At the rev-vdW-DF2 level, the (110) surface plane of tetragonal Rh2TaMg [P4/mmm, No. 123] (6.4 Å thick) shows a work function of 4.68 eV.
At the r2SCAN level, the (110) surface plane of tetragonal RhMo2V3 [P4/mmm, No. 123] (8.6 Å thick) shows a density of states within about 0.2 eV of the Fermi level of 1.076 states/eV per atom.